In experiments on TbO2 (Fm-3m), the ordered moment is 6.25 μB (for Tb). r²SCAN0 predicts that fluorite terbium dioxide (4f states included as valence states) has a spin moment of Tb of 6.71 μB.

Measurements on Tb (P63/mmc) find an ordered moment of 9.5 μB (hcp, for Tb, neutron diffraction). PBE gives hcp Tb (P63/mmc) (remark: 4f moments left out) a spin moment of Tb of 0.00 μB.